Computed values

formula	case	functional	remark	result
aqueous cleavage of the Si-N bond of SiCl(OH)2-NHSiH3 (a cluster model of nitride with leftover Cl) by OH⁻	3 added explicit waters, c(etchant) = 1 mol/L, along the associative path	ωB97M-V/SMD//B3LYP-D4	this method missed its lab check; the change with temperature is unreliable; a lower path may exist; ωB97M-V's Si-N barriers are far below those from measured etch rates	Gibbs energy barrier at 80 °C (largest rise from the reactants or any minimum reached first) 77.9 kJ/mol; log10 of the Eyring rate per bond in s⁻¹ (80 °C, 1 mol/L of etchant) 1.4
Ga–O cleavage of [Ga(OH)3-OSi(OH)3]⁻(aq) by HF2⁻(aq) (Ga silicate cluster model)	microsolvated by 3 extra waters, 1 mol/L etchant, metal binds the entering ligand first	ωB97M-V/SMD//B3LYP-D4	this method missed its lab check; the change with temperature is unreliable; continuum solvation is poor at so high a charge; the metal has fewer neighbors than in many solids, so may react far more easily than its film; the metal may hold too few waters; ωB97M-V's barriers on metals are below measured ones; forms with a further bridge, which can be much lower, were left out	Gibbs energy barrier at 80 °C (largest rise from the reactants or any minimum reached first) 45.7 kJ/mol; log10 of the Eyring rate per bond in s⁻¹ (80 °C, 1 mol/L of etchant) 6.1
Si–Si bond cleavage in the silicon cluster model SiH3-SiH3 by HF2⁻ in aqueous solution	3 added explicit waters, c(etchant) = 1 mol/L, along the associative path	ωB97M-V/SMD//B3LYP-D4	this method missed its lab check; the change with temperature is unreliable	Gibbs energy barrier at 80 °C (largest rise from the reactants or any minimum reached first) 96.8 kJ/mol; log10 of the Eyring rate per bond in s⁻¹ (80 °C, 1 mol/L of etchant) -1.5
the aqueous oxidation of the Ge-Si bond of Ge(OH)2F-SiH3 (a cluster model of SiGe) by HO2⁻	3 further explicit waters, etchant at 1 mol/L, multistep oxidation	ωB97M-V/SMD//B3LYP-D4	this method missed its lab check; the change with temperature is unreliable; ωB97M-V's barriers for Ge and SiGe are far above those from measured etch rates	Gibbs energy barrier at 80 °C (largest rise from the reactants or any minimum reached first) 84.2 kJ/mol; log10 of the Eyring rate per bond in s⁻¹ (80 °C, 1 mol/L of etchant) 0.4
cleavage of the Si–O bond in SiH3-OH by aqueous H3PO4	3 added explicit waters, c(etchant) = 1 mol/L, along the associative path	ωB97M-V/SMD//B3LYP-D4	this method missed its lab check; the change with temperature is unreliable	Gibbs energy barrier at 80 °C (largest rise from the reactants or any minimum reached first) 70.2 kJ/mol; log10 of the Eyring rate per bond in s⁻¹ (80 °C, 1 mol/L of etchant) 2.5; Gibbs energy barrier at 160 °C (largest rise from the reactants or any minimum reached first) 84.8 kJ/mol; log10 of the Eyring rate per bond in s⁻¹ (160 °C, 1 mol/L of etchant) 2.7
the aqueous cleavage of the In-P bond of InCl2(H2O)-PH2 (a cluster model of InP) by OH⁻	3 further explicit waters, etchant at 1 mol/L, hydrolysis	ωB97M-V/SMD//B3LYP-D4	this method missed its lab check; the change with temperature is unreliable; the metal has fewer neighbors than in many solids, so may react far more easily than its film; the metal may hold too few waters; ωB97M-V's barriers on metals are below measured ones	Gibbs energy barrier at 80 °C (largest rise from the reactants or any minimum reached first) 102.7 kJ/mol; log10 of the Eyring rate per bond in s⁻¹ (80 °C, 1 mol/L of etchant) -2.3
aqueous cleavage of the Ge-O bond of Ge(GeH3)3-OGeH3 (a cluster model of germanium's native oxide) by OH⁻	3 added explicit waters, c(etchant) = 1 mol/L, along the associative path	ωB97M-V/SMD//B3LYP-D4	this method missed its lab check; the change with temperature is unreliable; rough, as its top isn't a saddle	Gibbs energy barrier at 80 °C (largest rise from the reactants or any minimum reached first) 45.3 kJ/mol; log10 of the Eyring rate per bond in s⁻¹ (80 °C, 1 mol/L of etchant) 6.2
aqueous cleavage of the Sn-O bond of Sn(OH)3-OSn(OH)2CH3 (a cluster model of a tin-oxo resist) by OH⁻	hydrolytic pathway, 1 M etchant, 3 added explicit waters	ωB97M-V/SMD//B3LYP-D4	this method missed its lab check; the change with temperature is unreliable; the metal has fewer neighbors than in many solids, so may react far more easily than its film; the metal may hold too few waters; ωB97M-V's barriers on metals are below measured ones; forms with a further bridge, which can be much lower, were left out	Gibbs energy barrier at 80 °C (largest rise from the reactants or any minimum reached first) 28.6 kJ/mol; log10 of the Eyring rate per bond in s⁻¹ (80 °C, 1 mol/L of etchant) 8.6
aqueous cleavage of the In-O bond of In(OH)2(H2O)-OSn(OH)3 (a cluster model of an oxide of In, Ga, Zn or Sn, such as IGZO or ITO) by HF	microsolvated by 3 extra waters, 1 mol/L etchant, metal binds the entering ligand first	ωB97M-V/SMD//B3LYP-D4	this method missed its lab check; the change with temperature is unreliable; the metal has fewer neighbors than in many solids, so may react far more easily than its film; the metal may hold too few waters; ωB97M-V's barriers on metals are below measured ones; forms with a further bridge, which can be much lower, were left out	Gibbs energy barrier at 80 °C (largest rise from the reactants or any minimum reached first) 51.3 kJ/mol; log10 of the Eyring rate per bond in s⁻¹ (80 °C, 1 mol/L of etchant) 5.3
Si–N bond rupture upon H3PO4 attack on the silicon nitride model compound Si(NH2)(OH)2-NH2 in aqueous media	3 added explicit waters, c(etchant) = 1 mol/L, along the associative path	ωB97M-V/SMD//B3LYP-D4	this method missed its lab check; the change with temperature is unreliable; ωB97M-V's Si-N barriers are far below those from measured etch rates	Gibbs energy barrier at 80 °C (largest rise from the reactants or any minimum reached first) 33.6 kJ/mol; log10 of the Eyring rate per bond in s⁻¹ (80 °C, 1 mol/L of etchant) 7.9; Gibbs energy barrier at 160 °C (largest rise from the reactants or any minimum reached first) 32.8 kJ/mol; log10 of the Eyring rate per bond in s⁻¹ (160 °C, 1 mol/L of etchant) 9.0
cleavage of the Si–O bond in Si(CH3)2F-OSiH3, a molecular model of low-k organosilicate glass, by the HF2⁻ ion in water	3 added explicit waters, c(etchant) = 1 mol/L, along the associative path	ωB97M-V/SMD//B3LYP-D4	this method missed its lab check; the change with temperature is unreliable	Gibbs energy barrier at 80 °C (largest rise from the reactants or any minimum reached first) 69.2 kJ/mol; log10 of the Eyring rate per bond in s⁻¹ (80 °C, 1 mol/L of etchant) 2.6
H2PO4⁻-assisted hydrolysis of the Si–O bond in SiF3-OSi(OH)3 (SiO2 cluster model) in aqueous solution	3 added explicit waters, c(etchant) = 1 mol/L, along the associative path	ωB97M-V/SMD//B3LYP-D4	this method missed its lab check; the change with temperature is unreliable; a lower path may exist	Gibbs energy barrier at 80 °C (largest rise from the reactants or any minimum reached first) 45.2 kJ/mol; log10 of the Eyring rate per bond in s⁻¹ (80 °C, 1 mol/L of etchant) 6.2; Gibbs energy barrier at 160 °C (largest rise from the reactants or any minimum reached first) 49.3 kJ/mol; log10 of the Eyring rate per bond in s⁻¹ (160 °C, 1 mol/L of etchant) 7.0
the aqueous cleavage of the Si-O bond of Si(OH)3-OSiH3 (a cluster model of SiO2) by HF	1 further explicit water, etchant at 1 mol/L, associative path	ωB97M-V/SMD//B3LYP-D4	this method missed its lab check; the change with temperature is unreliable	Gibbs energy barrier at 80 °C (largest rise from the reactants or any minimum reached first) 82.3 kJ/mol; log10 of the Eyring rate per bond in s⁻¹ (80 °C, 1 mol/L of etchant) 0.7
the aqueous cleavage of the Ge-O bond of Ge(OH)2F-OGe(OH)3 (a cluster model of GeO2) by water	3 further explicit waters, in pure water, associative path	ωB97M-V/SMD//B3LYP-D4	this method missed its lab check; the change with temperature is unreliable	Gibbs energy barrier at 80 °C (largest rise from the reactants or any minimum reached first) 30.2 kJ/mol; log10 of the Eyring rate per bond in s⁻¹ (80 °C, in pure water) 8.4; Gibbs energy barrier at 160 °C (largest rise from the reactants or any minimum reached first) 46.0 kJ/mol; log10 of the Eyring rate per bond in s⁻¹ (160 °C, in pure water) 7.4
breaking of the In-N bond in a cluster model of InN, In(OH)2(H2O)-NHIn(OH)2(H2O), on reaction with HF2⁻ in the aqueous phase	microsolvated by 3 extra waters, 1 mol/L etchant, metal binds the entering ligand first	ωB97M-V/SMD//B3LYP-D4	this method missed its lab check; the change with temperature is unreliable; the metal has fewer neighbors than in many solids, so may react far more easily than its film; the metal may hold too few waters; ωB97M-V's barriers on metals are below measured ones; forms with a further bridge, which can be much lower, were left out	Gibbs energy barrier at 80 °C (largest rise from the reactants or any minimum reached first) 75.0 kJ/mol; log10 of the Eyring rate per bond in s⁻¹ (80 °C, 1 mol/L of etchant) 1.8
Si-Si oxidation in the Si(SiH3)(OH)2-SiH3 silicon cluster model by H2O2(aq)	with 3 extra water molecules treated explicitly, 1 mol L⁻¹ etchant, oxidation via a multistep mechanism	ωB97M-V/SMD//B3LYP-D4	this method missed its lab check; the change with temperature is unreliable	Gibbs energy barrier at 80 °C (largest rise from the reactants or any minimum reached first) 97.2 kJ/mol; log10 of the Eyring rate per bond in s⁻¹ (80 °C, 1 mol/L of etchant) -1.5